DFT results

In5SnBiSb2Te in P1 | HSE06 (remark: doubtful: the k-mesh, or the interpolation on it, may be too coarse) | formation energy referenced to the P1 phases of In5SnSb3Te and In5SnBi3Te: 2.943 meV/atom